Calculated properties

- hcp Ag (P63/mmc), (0001) surface, 4.7 Å film: SCC-DFTB (tight binding) D(E) averaged from about 0.2 eV below to about 0.2 eV above EF 0.340 states/eV per atom
- Mn-Co compound MnCo (P-6m2, No. 187), (11-20)-oriented surface, film thickness 7.3 Å: DFT (PBEsol) (remark: doubtful) D(E) averaged from about 0.2 eV below to about 0.2 eV above EF 2.028 states/eV per atom
- hcp copper(0001) surface (P63/mmc, No. 194), film thickness 6.2 Å: DFT (PBEsol) (remark: doubtful) D(E) averaged from about 0.2 eV below to about 0.2 eV above EF 0.357 states/eV per atom
- CuIn4 (Ccce), (110) surface, 11.0 Å film: DFT-LDA D(E) averaged from about 0.2 eV below to about 0.2 eV above EF 0.383 states/eV per atom
- zeta-Nb4C3(11-20) surface, film thickness 4.7 Å: DFT (PBEsol) D(E) averaged from about 0.2 eV below to about 0.2 eV above EF 0.805 states/eV per atom
- Co-Cu-Al compound Co2Cu2Al (I4/mmm, No. 139), (001)-oriented surface, film thickness 7.3 Å: DFT (PBEsol) D(E) averaged from about 0.2 eV below to about 0.2 eV above EF 1.244 states/eV per atom, spin polarisation in the vicinity of the Fermi level -74.38 %, largest on-site spin moment 0.762 Bohr magnetons
- CoNiB2 (cobalt nickel boride) (Amm2, No. 38): DFT-LDA D(E) averaged from about 0.2 eV below to about 0.2 eV above EF 0.532 states/eV per atom, ⟨vF⟩ 3.188 10⁵ m/s
- Ni-Al compound NiAl4 (I4/m, No. 87), (001)-oriented surface, film thickness 9.7 Å: DFT-LDA D(E) averaged from about 0.2 eV below to about 0.2 eV above EF 0.326 states/eV per atom
- ordered Ta0.4Nb0.6N (Amm2, No. 38): DFT (PBE) D(E) averaged from about 0.2 eV below to about 0.2 eV above EF 0.072 states/eV per atom
- thallium monoselenide (P63/mmc, No. 194): PBE+D3(BJ) D(E) averaged from about 0.2 eV below to about 0.2 eV above EF 0.542 states/eV per atom, ⟨vF⟩ 5.397 10⁵ m/s
- Ti-Cu-Al compound TiCuAl3 (P3m1, No. 156), (11-20)-oriented surface, film thickness 4.2 Å: DFT (PBEsol) D(E) averaged from about 0.2 eV below to about 0.2 eV above EF 0.775 states/eV per atom
- CuInO2 (P3m1), (11-20) surface, 5.1 Å film: DFT (PBEsol) D(E) averaged from about 0.2 eV below to about 0.2 eV above EF 0.554 states/eV per atom
- niobium monoxide(110) surface (Pm-3m, No. 221), film thickness 6.9 Å: DFT (PBEsol) D(E) averaged from about 0.2 eV below to about 0.2 eV above EF 0.751 states/eV per atom
- NaTl-type LiZn(111) surface (Fd-3m, No. 227), film thickness 17.8 Å: revPBE (remark: doubtful: the k-mesh, or the interpolation on it, may be too coarse) D(E) averaged from about 0.2 eV below to about 0.2 eV above EF 0.341 states/eV per atom
- PtPdGeSi(100) surface (Pmn21, No. 31), film thickness 7.2 Å: r2SCAN meta-GGA D(E) averaged from about 0.2 eV below to about 0.2 eV above EF 0.372 states/eV per atom
- MoPt2-type VNi2(001) surface, film thickness 11.3 Å: DFT (PBE) D(E) averaged from about 0.2 eV below to about 0.2 eV above EF 1.200 states/eV per atom